{"formula": "gas-phase reaction W(OiPr)5 → WH(OiPr)4 + Me2CO", "xc": "ωB97M-V//PBE0-D3(BJ)", "remark": "not checked against measurements; the saddle lies below the separated products", "activation enthalpy at 298 K (one step) [kJ/mol]": 150.5, "Gibbs energy of activation at 298 K and 1 bar (one step) [kJ/mol]": 154, "Gibbs energy of activation at 500 K and 1 bar (one step) [kJ/mol]": 154, "Gibbs energy of activation at 700 K and 1 bar (one step) [kJ/mol]": 155}
{"formula": "acac-release step SiH2OC(CH3)(CHC(CH3)(O))* ⟶ acac* + SiH2* at the Ir(211) surface", "case": "acac: acetylacetonate", "xc": "harmonic transition-state theory on optB88-vdW//rev-vdW-DF2", "remark": "the same calculation in rev-vdW-DF2 missed its lab check on barriers; a pose with a barely broken bond is lower; the saddle has no imaginary mode on a rigid slab; the barrier may be too low, as DFT didn't follow the whole path", "log10 of the forward rate constant in s⁻¹ (200 °C)": 5.2, "log10 of the forward rate constant in s⁻¹ (300 °C)": 6.5, "log10 of the forward rate constant in s⁻¹ (400 °C)": 7.5}
{"formula": "(101)[010] STGB in C11b WSi2", "xc": "RPBE", "remark": "not checked against measurements", "grain boundary energy [J/m²]": 0.669}
{"formula": "Ta3B2", "sg": "P4/mbm, No. 127", "case": "structure optimized with r2SCAN", "xc": "HSE06 + Boltzmann transport with a constant mean free path", "remark": "the same calculation in r2SCAN missed its lab check", "apparent carrier density from the size of the mean Hall coefficient at 295 K [×10²² cm⁻³]": 2.12, "Hall mobility at 295 K per nm of mean free path [cm²/(V s)]": 1.88}
{"formula": "one Rh atom on unsupported monolayer h-BN with a four-atom pore (one N and its three neighbours missing)", "xc": "r2SCAN+rVV10", "remark": "this method missed its lab check", "binding energy (at its deepest site, against the free atom, positive if bound) [eV]": 7.63, "energy relative to bulk Rh (at its deepest site) [eV]": -1.84, "energy relative to an adatom on the pristine sheet (at its deepest site) [eV]": -6.63}
{"formula": "amorphous oxide with a metal composition of In:Ga:Zn = 4:2:3", "case": "In atom (bonded to 5 O; to 6 O without the defect; 3.99 Å from the defect) at an O vacancy (charge +2; the missing O was bonded to 1 In, 2 Ga and 1 Zn; nearest metals In at 2.2 Å, Ga at 2.2 Å, Ga at 2.4 Å, Zn at 3.1 Å and Ga at 3.2 Å)", "xc": "r2SCAN", "remark": "not checked against measurements; a learned potential made the glass; the structure isn't a minimum in HSE06; without the cell's charged background, about 0.2 eV higher per unit of positive charge; with the core hole its sign may differ", "initial-state In 1s binding-energy shift (relative to its element's mean in the defect-free film) [eV]": 0.42, "initial-state In 1s binding-energy shift (relative to the same atom without the defect) [eV]": 0.36}
{"formula": "Ta2N", "sg": "P-31m", "case": "Mo migration by the vacancy mechanism, on Ta's site, paired with a vacancy of Ta", "xc": "optB86b-vdW on r2SCAN geometries", "remark": "the same calculation in r2SCAN missed its lab check", "activation energy of diffusion at a fixed vacancy concentration [eV]": 3.32}
{"formula": "rock-salt-structured MgO with Mg-site Be substitution (4 in 16 f.u.)", "case": "(001) epilayer at -1% biaxial strain, single SQS cell of P1 symmetry", "xc": "DD-PBE0 on r2SCAN+rVV10 geometries", "remark": "not checked against measurements", "theoretical band gap [eV]": 8.00}
{"formula": "gas-phase dissociation HfF4(OH2)⁺ (in loosely held pieces) → HfF3(OH2) + F⁺", "xc": "ωB97M-V//ωB97X-D3(BJ)", "remark": "not checked against measurements; DFT may falsely share the charge between the ion's pieces", "dissociation energy at 0 K [eV]": 12.48}
{"formula": "polar orthorhombic (Pca21) HfO2 with Ca on 6.25% of the cation sites and Mo on 6.25% of the cation sites", "case": "σ = 0, one Hf28Ca2Mo2O64 SQS supercell, coherent polarization reversal with polar/spacer layer exchange", "xc": "r2SCAN", "remark": "not checked against measurements; another path to the same state is lower", "switching barrier [meV per formula unit]": 37.8}
{"formula": "zincblende Si0.5Ge0.5", "case": "v(Si)-P(Ge) pair, ordered alloy, charge state +1", "xc": "r2SCAN", "remark": "such values missed their lab check; one k-point can split like atoms by about 0.3 eV; the frozen core may make Si's shifts 10 to 20% too large", "initial-state Si 2p binding-energy shift from the perfect crystal (mean over 2 atoms 3.0 Å from the defect's centre, the lower in value of 2 sorts there) [eV]": 0.42, "initial-state Si 2p binding-energy shift from the perfect crystal (one atom 3.0 Å from the defect's centre, the higher in value of 2 sorts there) [eV]": 0.45, "initial-state Si 2p binding-energy shift from the perfect crystal (mean over 3 atoms 4.0 Å from the defect's centre, the lower in value of 2 sorts there) [eV]": 0.25, "initial-state Si 2p binding-energy shift from the perfect crystal (one atom 4.0 Å from the defect's centre, the higher in value of 2 sorts there) [eV]": 0.28}
{"formula": "α-cristobalite SiO2(101) with 4.9 single silanols per nm²", "case": "etch step (*NH)2(*O)SiF + HCl(g) → (*NH)2SiClF + *OH (HCl breaking the Si-O back bond; NH in place of two of the site's O neighbours), 1.63 nm² cell", "xc": "transition-state theory on RPBE//r2SCAN+rVV10", "remark": "r2SCAN+rVV10 missed its lab check on barriers", "log10 of the rate of crossing the barrier in s⁻¹ (from the gas at 1 Torr, per free site, 25 °C)": -33.6, "log10 of the rate of crossing the barrier in s⁻¹ (from the gas at 1 Torr, per free site, 250 °C)": -18.2, "log10 of the rate of crossing the barrier in s⁻¹ (from the gas at 1 Torr, per free site, 600 °C)": -10.0, "log10 of the rate constant of crossing the barrier in s⁻¹ (from the adsorbed state, 25 °C)": -25.9}
{"formula": "gallium(III) nitride", "case": "H(i) center", "xc": "r2SCAN with HSE06 band edges", "highest stable charge [e]": 1, "lowest stable charge [e]": -1}
{"formula": "InGaZnO4 (amorphous, quench rate = 270 K/ps)", "case": "In atom (bonded to 6 O; 3.74 Å from the defect) at interstitial H (charge -1; as H on metal; nearest metals Ga at 1.6 Å, Zn at 3.0 Å, In at 3.0 Å, Zn at 3.1 Å and Ga at 3.2 Å)", "xc": "LAK on r2SCAN geometries", "remark": "such values missed their lab check, which had only other elements; a learned potential made the glass; usually not the lowest form at this charge; includes a lasting rearrangement of the glass", "quadrupole coupling C_Q of ¹¹⁵In [MHz]": -304}
{"formula": "mono-F-terminated Si(100)-(2×1) (one F bonded to each dimer atom)", "case": "etch step (*Si)2(*SiF)SiF + H(g) → (*Si)(*SiF)SiHF + *Si• (H• breaking the Si-Si back bond), 1.18 nm^2 surface supercell", "xc": "r2SCAN+rVV10", "remark": "not checked against measurements", "reaction energy (from the separated reactants to the product) [eV]": -1.15}
{"formula": "perovskite-phase SrTiO3 with La occupying 1 of the Sr sites and Al occupying 1 of the Ti sites in 4 formula units", "case": "lowest arrangement found, (001) film clamped to the lattice of SrRuO3, space group P1, pseudocubic axes a ≤ b", "xc": "r2SCAN+rVV10", "remark": "not checked against measurements; for one orientation of the dopants; the cell is polar, so this may be a frozen ferroelectric's response; omits the quantum motion that keeps real SrTiO3 non-polar; includes local shifts around the defects", "ionic polarization from formal charges [μC/cm²]": 4.4}
{"formula": "gaseous MoCl3(OEt)", "case": "name: trichloro(ethoxo)molybdenum", "xc": "binary-encounter-Bethe (BEB) theory on Hartree-Fock orbitals with an ωB97M-V threshold", "remark": "not checked against measurements; Hartree-Fock's electronic state may differ from DFT's", "peak total electron-impact ionization cross section [Å²]": 19.0, "electron energy at the peak of the ionization cross section [eV]": 78}
{"formula": "amorphous In-Ga mixed oxide with a molar In-to-Ga ratio of 1:1", "case": "Ga atom (bonded to 4 O at 1.84 to 1.85 Å), defect-free, melt-quenched sample 3", "xc": "LAK on r2SCAN geometries", "remark": "such values missed their lab check; a learned potential made the glass", "quadrupole coupling C_Q of ⁷¹Ga [MHz]": -12.1}
{"formula": "Al2O3/In0.5Ga0.5As(110)", "case": "Al atom (bonded to 4 O at 1.69 to 1.90 Å; 6.0 Å into the amorphous Al2O3 from the interface) in a stack", "xc": "PBEsol ΔSCF on HSE06 geometries", "remark": "atoms' shifts narrowly missed their lab check; one small model of the interface; the alloy is an ordered stand-in; the frozen core made Al's shifts 12% off in test molecules", "core-level Al 2p binding-energy shift (relative to the mean line inside the amorphous Al2O3) [eV]": -0.39, "initial-state part of the Al 2p shift (relative to the mean line inside the amorphous Al2O3) [eV]": -0.48, "final-state (screening) part of the Al 2p shift (relative to the mean line inside the amorphous Al2O3) [eV]": 0.09}
{"formula": "amorphous oxide with a metal composition of In:Ga:Zn = 4:1:1", "case": "O atom (bonded to 3 In and 1 Zn; 2.82 Å from the defect) at an O vacancy holding one H (charge -1; as H on metal; the missing O was bonded to 3 In and 1 Ga; nearest metals In at 2.2 Å, In at 2.2 Å, Ga at 2.6 Å, In at 2.9 Å and In at 3.0 Å)", "xc": "LAK on r2SCAN geometries", "remark": "such values missed their lab check; a learned potential made the glass; metals trap two of the electrons, and in HSE06 such forms are almost never as stable as charge +1; includes a lasting rearrangement of the glass", "quadrupole coupling C_Q of ¹⁷O [MHz]": -2.36}
{"formula": "gallium(III) arsenide", "case": "Pt(Ga) center, overall spin moment 0 μB when the defect charge is -1, 1 μB when it is -2", "xc": "DD-r2SCAN", "remark": "the spin is unsure; a lower electronic state was found; other motions may carry the capture; the carrier changes its orbital on the way; such barriers missed their lab check, and real ones can be far lower", "Marcus capture barrier (hole capture at charge -2) [eV]": 1.10}
{"formula": "SrIrIn4", "sg": "Pmma, No. 51", "case": "structure optimized with r2SCAN, axes chosen so that a > c > b", "xc": "PBEsol", "product ρλ of resistivity and mean free path (constant mean free path, along a) [×10⁻¹⁶ Ω m²]": 32.5, "product ρλ of resistivity and mean free path (constant mean free path, along b) [×10⁻¹⁶ Ω m²]": 21.5, "product ρλ of resistivity and mean free path (constant mean free path, along c) [×10⁻¹⁶ Ω m²]": 38.3, "product ρλ of resistivity and mean free path (constant mean free path, from the conductivity's mean over directions) [×10⁻¹⁶ Ω m²]": 29.0}
{"formula": "ferroelectric lithium tantalate", "sg": "R3c, No. 161", "case": "Ru(i) center", "xc": "r2SCAN", "remark": "the spin is unsure; a lower state may be missing", "unpaired electrons (charge 0)": 0.0, "local moment on the Ru atom (charge +6, in its PAW sphere) [μB]": 1.44, "local moment on the Ru atom (charge +5, in its PAW sphere) [μB]": 2.00, "local moment on the Ru atom (charge +4, in its PAW sphere) [μB]": 1.52, "local moment on the Ru atom (charge +3, in its PAW sphere) [μB]": 0.82}
{"formula": "gas-phase dissociation AlMe(NH3) → Al(NH3) + CH3", "xc": "ωB97M-V//ωB97X-D3(BJ)", "remark": "not checked against measurements; a structure keeps a stray imaginary mode", "bond dissociation energy at 0 K [eV]": 3.06}